crystal	system	method	remark	result
an O vacancy near the interface of amorphous HfO2 on amorphous InGa3Zn2O8	2.0 Å into the amorphous HfO2 from interface 1, at a site bonded to 3 Hf + 1 Zn, Fermi level at the VBM of amorphous InGa3Zn2O8, against O2 molecules	r²SCAN	one site in one model; includes a wider rearrangement of the stack; a lower structure may be missing; not checked against measurements	formation energy (charge +2) -1.53 eV
interstitial hydrogen near the interface between amorphous Al2O3 and the underlying amorphous In3GaZn2O8	depth 0.5 Å in a-Al2O3 from interface 2, 1 O bonds at charge +1, 1 In + 1 Zn bonds at charge -1, Fermi level at the a-In3GaZn2O8 valence-band maximum, referenced to H2 molecules	HISS	one site in one model; not checked against measurements	formation energy (charge 0) 2.80 eV; formation energy (charge -1) 4.39 eV
CH3N on Rh(111)	-	optB88-vdW//rev-vdW-DF2	the same calculation in rev-vdW-DF2 missed its lab check	formation energy (against CH4(g), NH3(g) and H2(g)) 0.31 eV
interstitial H near the interface of SiO2 on 4H-SiC(1-100)	2.9 Å into the 4H-SiC from interface 1, bonded to 1 C + 1 Si at charge +1, bonded to 3 Si at charge -1, Fermi level at the VBM of 4H-SiC, against H2 molecules	r²SCAN	one site in one model; not checked against measurements	formation energy (charge +1) 0.75 eV; formation energy (charge 0) 2.76 eV
N dopant at the O site of amorphous Ga-Zn-O with cation ratio Ga:Zn = 5:1	for E_F at the conduction band minimum and ½N2 and ½O2 reservoirs, at the oxygen site formerly bound to gallium at 1.81, 1.87 and 1.96 Å	DD-PBE0	a learned potential made the glass; not checked against measurements, and a related check on crystals missed; a single hole may be bound too weakly; one site in one model	formation energy (charge 0) 4.76 eV
CHCHC(O)CHC adsorbed on Ru(0001)	-	RPBE//rev-vdW-DF2	the same calculation in rev-vdW-DF2 missed its lab check	formation energy (against CH4(g), H2O(g) and H2(g)) 6.68 eV
N_O in a-InGaZnO4	site bonds in the undoped host: Ga–O 1.89 Å, Zn–O 2.02 Å, In–O 2.18 Å, E_F = E_VBM + E_g, atomic references ½N2 and ½O2	HISS	a learned potential made the glass; not checked against measurements, and a related check on crystals missed; one site in one model	formation energy (charge +1) 6.43 eV; formation energy (charge -1) 3.39 eV
adsorbed CCHCHCC on NiAl(110) (mixed Al/Ni termination, O precoverage 8.5 nm⁻²)	cell cross-section 0.94 nm^2	rev-vdW-DF2	this method missed its lab check on clean surfaces; the layer rearranges into a higher form than its reference, and a lower one may exist	formation energy (against CH4(g) and H2(g)) 8.29 eV; change in adsorption energy from the clean surface (positive if weaker) 0.91 eV
V_O in amorphous In-Zn-O (In:Zn = 1:3 at. ratio)	site-averaged, E_F at the CBM, relative to ½O2	HISS	a learned potential made the glass; not checked against measurements; some of its traps are shallow in r2SCAN, and may ionise in a larger cell	formation energy (charge 0) 3.90 eV
BN on the mixed aluminum/scandium-terminated Al3Sc (111) surface	-	optB88-vdW//rev-vdW-DF2	the same calculation in rev-vdW-DF2 missed its lab check	formation energy (against BH3(g), NH3(g) and H2(g)) -1.25 eV
a-InGaZnO (In:Ga:Zn = 1:1:4) with one O atom replaced by F	site: O, original coordination: 2 Ga (1.84, 1.88 Å) + 2 Zn (2.02, 2.25 Å), Fermi level: CBM, reference states: ½F2 and ½O2	r²SCAN	a learned potential made the glass; not checked against measurements; one site in one model; in a larger cell the conduction band may take its electrons; includes a lasting rearrangement of the glass	formation energy (charge -1) 0.98 eV
CCHC on Ni(111)	-	rev-vdW-DF2	this method missed its lab check	formation energy (against CH4(g) and H2(g)) 4.27 eV
SiI adsorbed on Co/Si-terminated CoSi(100)	-	RPBE//rev-vdW-DF2	the same calculation in rev-vdW-DF2 missed its lab check; some starts fell apart, so it may be short-lived	formation energy (against SiH4(g), HI(g) and H2(g)) -1.31 eV
Mo((CH3)3CN)2(CH3NCH2)(N(CH3)2) adsorbed on Mo(321)	-	r²SCAN+rVV10//rev-vdW-DF2	the same calculation in rev-vdW-DF2 missed its lab check; some starts fell apart, so it may be short-lived	formation energy (against Mo(s), CH4(g), NH3(g) and H2(g)) 5.94 eV
Ta(CH2)* on Al-terminated Al3Ta(110)	-	r²SCAN+rVV10//rev-vdW-DF2	the same calculation in rev-vdW-DF2 missed its lab check	formation energy (against Ta(s), CH4(g) and H2(g)) 2.55 eV
adsorbed HCO on Si–Ti-terminated C54-TiSi2(131) (lattice constants ordered a < b < c)	-	rev-vdW-DF2	this method missed its lab check	formation energy (against CH4(g), H2O(g) and H2(g)) 0.39 eV
EtCp adsorbed on Si-terminated NiSi2(111)	-	r²SCAN+rVV10//rev-vdW-DF2	the same calculation in rev-vdW-DF2 missed its lab check	formation energy (against CH4(g) and H2(g)) 6.98 eV
OH adsorbed on Hf/N-terminated HfN(100)	-	rev-vdW-DF2	this method missed its lab check; the program warned about an electronic state	formation energy (against H2O(g) and H2(g)) -1.73 eV
Ti(CH3NCH2)(N(CH3)2)2Cp adsorbed on Al-terminated Al3Ti(110)	-	r²SCAN+rVV10//rev-vdW-DF2	the same calculation in rev-vdW-DF2 missed its lab check; may include the slab's own magnetism	formation energy (against Ti(s), CH4(g), NH3(g) and H2(g)) 9.94 eV
H2O impurity (one molecule, intact or as two OH) in amorphous 1:1:2 In-Ga-Zn oxide	at a site beside a void where it rests at charge 0 as two hydroxyls, with O bonded to Ga at 1.87 Å, Zn at 2.03 Å, and O bonded to Zn at 2.04 Å, Zn at 2.19 Å, In at 2.19 Å, Fermi level at the conduction band minimum, against water vapour	r²SCAN	a learned potential made the glass; not checked against measurements, and a related check on crystals missed; without dispersion; one site in one model; includes a lasting rearrangement of the glass	formation energy (charge 0) -1.02 eV
N adatom on Ir(111) already carrying 9.7 O atoms/nm²	cell cross-section 1.03 nm^2	optB88-vdW//rev-vdW-DF2	the same calculation in rev-vdW-DF2 missed its lab check on clean surfaces; the layer rearranges into a higher form than its reference, and a lower one may exist; the search may have missed a lower arrangement of the layer	formation energy (against NH3(g) and H2(g)) 2.09 eV; change in adsorption energy from the clean surface (positive if weaker) 1.58 eV
interstitial O in amorphous In-Ga-Zn oxide (In:Ga:Zn = 2:1:2)	at a site where it rests at charge 0 as a peroxide ion, with O bonded to Ga at 1.93 Å, In at 2.32 Å, In at 2.50 Å, and O bonded to Ga at 1.99 Å, Zn at 2.05 Å, Fermi level at the conduction band minimum, against ½O2	HSE06	a learned potential made the glass; not checked against measurements, and a related check on crystals missed; one site in one model; includes a lasting rearrangement of the glass	formation energy (charge -2) -0.43 eV
O vacancy close to the interface between Al2O3 and the cation-terminated (001) surface of In0.5Ga0.5As	0.8 Å into the amorphous Al2O3 from interface 2, the lower cation-terminated (001) face of In0.5Ga0.5As against Al2O3, at a site bonded to 1 Al + 1 Ga + 1 In, Fermi level at the VBM of In0.5Ga0.5As, against O2 molecules	r²SCAN	one site in one model; includes a wider rearrangement of the stack; not checked against measurements	formation energy (charge +1) 4.91 eV; formation energy (charge 0) 4.48 eV; formation energy (charge -1) 5.22 eV; formation energy (charge -2) 5.99 eV
adsorbed Mo(NH3)(CO) on β-phase Mo2N(001) with a mixed Mo–N termination	-	r²SCAN+rVV10//rev-vdW-DF2	the same calculation in rev-vdW-DF2 missed its lab check	formation energy (against Mo(s), CH4(g), H2O(g), NH3(g) and H2(g)) 1.31 eV
CH3CHCHC* on Si-terminated Mo3Si(110)	-	rev-vdW-DF2	this method missed its lab check	formation energy (against CH4(g) and H2(g)) 3.46 eV
Ni-terminated δ-Ni2Si(100) (axes b < a < c) with adsorbed cyclo[CH2CH2CHCHCH]	-	rev-vdW-DF2	this method missed its lab check	formation energy (against CH4(g) and H2(g)) 3.90 eV
Cu vacancy in the (111) surface of fcc Cu	bigger slab supercell, 150 atomic sites, without reconstruction	PBEsol	not checked against measurements	formation energy (against the bulk) 0.94 eV
Al(Me-amd)I adsorbed on Al/Co-terminated CoAl(110)	Me-amd: N,N'-dimethylacetamidinate	optB88-vdW//rev-vdW-DF2	the same calculation in rev-vdW-DF2 missed its lab check; a bond is so stretched that an adsorbate may be little more than its pieces	formation energy (against Al(s), CH4(g), NH3(g), HI(g) and H2(g)) -0.66 eV
Ti(CH3NCH2)(N(CH3)2) adsorbed on Si-terminated TiSi(210) (axes b < c < a)	-	RPBE//rev-vdW-DF2	the same calculation in rev-vdW-DF2 missed its lab check	formation energy (against Ti(s), CH4(g), NH3(g) and H2(g)) 3.89 eV
interstitial H near the GeO2/Ge(001) interface	3.7 Å into the amorphous GeO2 from interface 1, bonded to 1 O at charge +1, bonded to 1 O at charge -1, Fermi level at the VBM of Ge, against H2 molecules	HSE06	one site in one model; not checked against measurements	formation energy (charge +1) 0.12 eV
a-InGaZnO (In:Ga:Zn = 1:2:1) with one O atom replaced by N	mean over sites, Fermi level at the conduction band minimum, against ½N2 and ½O2	HISS	a learned potential made the glass; not checked against measurements, and a related check on crystals missed; a single hole may be bound too weakly	formation energy (charge 0) 4.69 eV
AlHF on the mixed aluminum/iridium-terminated IrAl (110) surface	-	rev-vdW-DF2	this method missed its lab check; a bond is so stretched that an adsorbate may be little more than its pieces	formation energy (against Al(s) and HF(g)) -3.60 eV